Computed values

Within PET-MAD corrected by r2SCAN, by classical dynamics, TlCdHfF7 in Cmcm (remark: an upper limit) is found to have a log₁₀ F tracer diffusivity (or upper bound) in the defect-free crystal at 800 K from MD with a DFT-corrected potential of -6.40 cm²/s and a log σ_ion (or upper bound) for F in the ideal lattice at T = 800 K of -1.90 log₁₀ of S/cm.

Within PET-MAD corrected by r2SCAN, by classical dynamics, SrHg2F6 in P-3m1 (element: F, temperature: 800, vacancies: 0) is found to have a log₁₀ F tracer diffusivity (or upper bound) in the defect-free crystal at 800 K from MD with a DFT-corrected potential of -5.12 cm²/s, a log σ_ion (or upper bound) for F in the ideal lattice at T = 800 K of 0.21 log₁₀ of S/cm and a F diffusion activation energy Ea (pristine crystal, MD with a DFT-corrected MLIP) of 0.38 eV.

Within PET-MAD corrected by r2SCAN, by classical dynamics, Pb2HgCdF8 in P4/mmm (element: F, temperature: 800, vacancies: 0) is found to have a log₁₀ F tracer diffusivity (or upper bound) in the defect-free crystal at 800 K from MD with a DFT-corrected potential of -4.90 cm²/s, a log σ_ion (or upper bound) for F in the ideal lattice at T = 800 K of 0.41 log₁₀ of S/cm and a F diffusion activation energy Ea (pristine crystal, MD with a DFT-corrected MLIP) of 0.27 eV.

tetragonal barium tin tetrafluoride (element: F, temperature: 800, vacancies: 0) was studied in PET-MAD corrected by r2SCAN+rVV10, by classical dynamics, where its log₁₀ F tracer diffusivity (or upper bound) in the defect-free crystal at 800 K from MD with a DFT-corrected potential equals -5.88 cm²/s, its log σ_ion (or upper bound) for F in the ideal lattice at T = 800 K equals -0.61 log₁₀ of S/cm and its F diffusion activation energy Ea (pristine crystal, MD with a DFT-corrected MLIP) equals 0.53 eV.